DFT results

ordered Sc₀.₃₇₅In₀.₃₇₅Ga₀.₂₅N (Cm), In_{Ga}⁰ defect (6-fold site), 48-atom simulation cell, with respect to the elemental phases by DFT-PBEsol -> ΔEf 0.50 eV
BiRu3O6 (R3), neutral O vacancy (4-fold site), 30-atom cell, from the pure elements by r2SCAN+D3(BJ) -> ΔEf 2.67 eV
Ge₃P₄ (P-43m), Vac_{P}⁰ defect, germanium-rich, 28 atoms/cell by DFT-PBEsol -> ΔEf 1.55 eV
Zn₅HgSe₆ (R3), Znᵢ⁰ defect, 24-atom simulation cell, with respect to the elemental phases by TM (remark: doubtful: it includes the strain energy of another functional's geometry) -> ΔEf 1.81 eV
VNb₂Hf₂C₅ (R-3m), Va_{C}⁰ defect (next to 6 Hf), 40-atom simulation cell, with respect to the elemental phases by mBEEF (remark: doubtful: it includes the strain energy of another functional's geometry) -> ΔEf 1.85 eV
NbZrGe₂Sb₂ (P4mm), Cᵢ⁰ defect, 24-atom simulation cell, with respect to the elemental phases by DFT-PBEsol -> ΔEf 2.42 eV
GaNbTiC (P-6m2), Ti_{Nb}⁰ defect, 32-atom simulation cell, with respect to the elemental phases by r2SCAN+SOC (remark: doubtful: it includes the strain energy of another functional's geometry) -> ΔEf -0.44 eV
cubic perovskite CuKF₃, Vac_{F}⁰ defect, 40-atom simulation cell, with respect to the elemental phases by DFT-HSE06 (remark: doubtful: it includes the strain energy of another functional's geometry) -> ΔEf 1.54 eV
Cu₃Ti₄O₁₂ (Im-3), Vac_{Cu}⁰ defect, 38-atom simulation cell, with respect to the elemental phases by DFT-PBEsol -> ΔEf 2.95 eV
GaCuHf₄C₂ (P-6m2), Ga_{Hf}⁰ defect (site 2 of 2), 32-atom simulation cell, with respect to the elemental phases by DFT-HSE06 (remark: doubtful: it includes the strain energy of another functional's geometry) -> ΔEf 2.02 eV
Sc8P3Te3S (R-3m), neutral S interstitial, 30-atom cell, from the pure elements by rev-vdW-DF2 (remark: doubtful: it includes the strain energy of another functional's geometry) -> ΔEf -4.76 eV
Ta₂Nb₃Ti₂C₇ (Cm), Ta_{Ti}⁰ defect (site 2 of 2), 42-atom simulation cell, with respect to the elemental phases by MS-B86bl (remark: doubtful: it includes the strain energy of another functional's geometry) -> ΔEf 0.74 eV
TaVMoC2 (R3m), neutral Mo vacancy, 35-atom cell, from the pure elements by PET-MAD-S 1.6 (machine-learned potential) -> ΔEf 3.26 eV
Nb₃TiZr₂N₆ (P3m1), Vac_{Zr}⁰ defect (site 2 of 2), 48-atom simulation cell, with respect to the elemental phases by MS1 (remark: doubtful: it includes the strain energy of another functional's geometry) -> ΔEf 2.75 eV
PtRhLa₄Te₂ (P2/m), Rh_{Te}⁰ defect (site 1 of 2), 32-atom simulation cell, with respect to the elemental phases by DFT-HSE06 (remark: doubtful: it includes the strain energy of another functional's geometry) -> ΔEf 3.04 eV
TiTaSb (I4/mmm), neutral Ta-on-Ti antisite, 30-atom cell, from the pure elements by r2SCAN+SOC (remark: doubtful: it includes the strain energy of another functional's geometry) -> ΔEf 1.09 eV